Task: estimate the r2SCAN molecular dynamics result for the recoil ejection of H from the surface of clean Ru(0001) surface after addition of 1.3 H/nm² (PKA: outermost H with 3 H–Ru bonds to the surface, E_PKA = 3.067 eV, direction: outward normal, cell: 0.76 nm², temperature: 0 K, one trajectory).
Answer: m(H) within the atomic spheres at t = 2.29 fs 0.00 μ_B, m(H) within the atomic spheres at t = 5 fs 0.00 μ_B, m(H) within the atomic spheres at t = 8.83 fs 0.25 μ_B, m(H) within the atomic spheres at t = 13.66 fs 0.33 μ_B and m(H) within the atomic spheres at t = 22.12 fs 0.37 μ_B

Q: What does r2SCAN molecular dynamics give for the recoil ejection of H from the surface of a-Si3N4 with F and NH (rearranged structure) (outermost H atom with 1 H-N bond to the surface, 5.804 eV recoil along the outward surface normal, 1.16 nm² cell, 0 K, single trajectory) (remark: a learned potential made the glass)?
A: The m(H) within the atomic spheres at t = 1.71 fs is 0.00 μ_B, the m(H) within the atomic spheres at t = 4 fs is 0.00 μ_B, the m(H) within the atomic spheres at t = 9.06 fs is 0.34 μ_B, the m(H) within the atomic spheres at t = 15.49 fs is 0.38 μ_B and the m(H) within the atomic spheres at t = 22.61 fs is 0.38 μ_B.